Computed values

Formula; Symmetry; Theory; Remark; Formation energy from the elements [eV/atom]; measured
Ge3N4; I-43d; rSCAN; doubtful: it includes the strain energy of another functional's geometry; -0.12; Ge3N4 (phase not stated): formation enthalpy = -65.3 kJ/mol (298 K)
ordered Hf0.25Zr0.25Ti0.5O2; No. 8; r²SCAN; doubtful: it includes the strain energy of another functional's geometry; -3.57; -
BaSnHf2O6; No. 38; MACE-MPA-0+D3(BJ) (machine-learned potential); -; -3.18; -
Na6SbAsO8; No. 195; DFT-LDA; doubtful: it includes the strain energy of another functional's geometry; -1.80; -
WMo3S8; P-6m2; rev-vdW-DF2; -; -1.04; -
IrRhAl; No. 156; PW91; doubtful: it includes the strain energy of another functional's geometry; -0.46; -
YNbO4; No. 115; GGA-PBEsol; -; -3.08; -
ZnSnO2; No. 129; PBE+D3(BJ); -; -1.21; -
Al3B3N5As; No. 38; GGA-PBEsol; doubtful: it includes the strain energy of another functional's geometry; -0.35; -
KAgMnS2; No. 119; PW91; "not the ground state; doubtful: it includes the strain energy of another functional's geometry"; -0.74; -
AuInAsBr; No. 156; PBE+D3(BJ); -; -0.08; -
Ru2CoPdSi8; No. 10; PET-OMat-S (machine-learned potential); -; -0.33; -
Na2NbNO6; No. 155; GGA-PBE; -; -1.37; -
ZnSiSb2; No. 160; r2SCAN+rVV10; -; 0.08; -
PtPdGe; No. 119; PET-OMat-S (machine-learned potential); -; -0.44; -
C15 ZrIr2; -; MACE-MPA-0 (machine-learned potential); -; -0.68; -
half-Heusler ScPtSb; No. 216; PET-OMat-S (machine-learned potential); -; -1.15; -
ScBi2FeO6; No. 146; r2SCAN+rVV10; "not the ground state; doubtful: it includes the strain energy of another functional's geometry"; -2.05; -
rock-salt YN; Fm-3m; PET-MAD-S 1.6 (machine-learned potential); -; -2.01; formation enthalpy = -299.2 kJ/mol (cubic, 298 K)
VFeNi6; No. 225; GGA-PBEsol; -; -0.12; -
CaRuO3; I4/mcm; MACE-MPA-0 (machine-learned potential); -; -1.91; -
IrAgCd4Ga2; No. 160; optB88-vdW; -; 0.00; -
ordered In0.5Ga0.5S0.125Se0.875; No. 156; DFT-LDA; doubtful: it includes the strain energy of another functional's geometry; -0.53; -
SnGe7Si2; R3m; revTPSS; doubtful: it includes the strain energy of another functional's geometry; 0.05; -